Computed values

Task: estimate the rev-vdW-DF2 result for Mo(NH)F₃* + H* → Mo(NH)F₂* + HF* on the Mo/N-terminated β-Mo₂N(001) surface.
Answer: Mo-F distance in the transition state (breaking bond) 3.49 Å, F-H distance in the transition state (forming bond) 1.14 Å, magnitude of the transition state's imaginary frequency (rigid slab) 532 cm-1, net Bader charge on the adsorbate in the transition state -1.40 e and zero-point correction to the forward barrier -0.07 eV

Task: estimate the rev-vdW-DF2 result for the MoOF₄* + Al* → MoOF₃* + AlF* step on the (110) surface of Mo.
Answer: Mo-F distance in the transition state (breaking bond) 2.13 Å, F-Al distance in the transition state (forming bond) 2.35 Å, magnitude of the transition state's imaginary frequency (rigid slab) 100 cm-1, net Bader charge on the adsorbate in the transition state -1.46 e and zero-point correction to the forward barrier -0.02 eV

Task: estimate the rev-vdW-DF2 result for the dissociation of adsorbed MoF into adsorbed Mo and F on Si-terminated hexagonal MoSi₂(101̄1) (remark: the saddle has no imaginary mode on a rigid slab; an earlier saddle may be higher).
Answer: Mo-F distance in the transition state (breaking bond) 3.62 Å, net Bader charge on the adsorbate in the transition state -0.82 e and zero-point correction to the forward barrier -0.01 eV